| Compound | Symmetry | System | Method | Remark | Result |
|---|---|---|---|---|---|
| PbLa8Ta3O21 | C2/m | - | r2SCANh | - | theoretical electronic band gap 2.32 eV |
| Ga7AlP8 | F-43m | - | r2SCAN+rVV10 | - | equilibrium crystal shape (ECS) elongation 1; Wulff shape flatness 1; fraction of the Wulff shape covered by the predominant {hkl} family 96 %; Wulff-shape surface energy Σγ_hkl A_hkl/ΣA_hkl 1.09 J m-2; formation energy ΔE_f for a 5 nm crystallite -0.361 eV/atom; sphericity of the equilibrium crystal shape 0.91 |
| Lu2MgHfTe6 | P-31m, no. 162 | - | r2SCAN+rVV10 | - | bulk modulus B 33 GPa |
| Zn4Ga3Al5O16 | R32, no. 155 | - | HSE | - | formation energy from the elements -2.43 eV/atom |
| TiVO4(OH) | P2_1/c, no. 14 | (110) slab | r2SCAN+U | - | surface energy per unit area 0.59 J m-2 |
| KMo2O4F5 | Pnma, no. 62 | - | HSE06+D3 | - | theoretical lowest direct bandgap 4.70 eV; theoretical E_g (with SOC) 4.70 eV; ρ_calc 3.68 g/cm³; E_compound − E_competing phases 5 meV per atom |
| Mo4CrGe3 | I4/mcm, no. 140 | - | r²SCAN | - | bulk modulus B 208 GPa |
| Rb2HgH4 | Cmcm | (021) surface | r²SCAN | perhaps lowered by a distortion | surface energy per unit area 0.22 J m-2 |
| InAlN2 | Pna2_1, no. 33 | missing N atom | a hydrogen-like model (on r2SCAN+rVV10's band mass) | a hydrogen-like estimate | DD-RSH-CAM donor transition level below the conduction band minimum 0.03 eV |
| Ag16Cd7PtSi8Se24S8 | Cm, no. 8 | - | HSEsol | - | theoretical E_g (with SOC) 1.04 eV; ρ_calc 5.54 g/cm³; E_compound − E_competing phases 52 meV per atom |
| Cs2NaYBr6 | P21/c | - | an estimate of Ce³⁺'s light (r2SCAN+U ΔSCF and a learned potential's force constants) | - | estimated Stokes shift for trivalent cerium 0.10 eV; est. emission FWHM per band (Ce³⁺ doublet, 300 K) 120 meV |
| Sr4La2Bi2Mg3NiTa4O24 | P-1, no. 2 | - | r²SCAN | - | average volume per atom 12.6 Å3/atom |
| Cu15TaNb4S20 | P-42m | - | r²SCAN | - | formation energy from the elements -0.72 eV/atom |
| MgGa2SnAs4 | I-42m, no. 121 | - | r2SCAN+rVV10 | - | bulk modulus B 64 GPa |
| Sr3As2O6 | R-3c, no. 167 | - | r²SCAN | - | net magnetic moment μ 0.00 μB/atom |
| Y4Sc3S8 | R-3m, no. 166 | - | r²SCAN | - | bulk modulus B 86 GPa |
| ThMn26Co27 | Pm-3m | - | r²SCAN | - | bulk modulus B 194 GPa |
| Th2CdZnAs2N2 | Pccm, no. 49 | - | r2SCAN+rVV10 | - | net magnetic moment μ 0.00 μB/atom |
| Li3GdN2 | Ia-3, no. 206 | - | r2SCAN+rVV10 | - | average volume per atom 12.0 Å3/atom |
| K4Si5O12 | I-4 | - | a learned potential, on a structure that the potential relaxed and DFT didn't | - | mean atomic volume of the structure optimised with a machine-learned potential and not with DFT 15.87 Å3/atom; energy of formation ΔE_f from a machine-learned interatomic potential at the geometry optimized with that potential rather than DFT -2.853 eV/atom; MLIP energy above competing phases (MLIP-relaxed structure, no DFT relaxation) 66 meV per atom |
| Zn4(NH2)(OH)2F5 | Pm | - | HSE | - | formation energy from the elements -1.65 eV/atom |
| Y3AsS3 | Pm-3m, no. 221 | - | HSE | - | theoretical lowest direct bandgap 1.08 eV; theoretical E_g (with SOC) 1.01 eV |
| LiC6H4O3N·H2O | P2_1/c, no. 14 | - | DD-r2SCANH | - | DD-r2SCANH minimum direct gap minus fundamental gap 0.15 eV |
| LiYCuAl (110) surface | F-43m, no. 216 | - | r²SCAN | - | surface energy per unit area 1.23 J m-2 |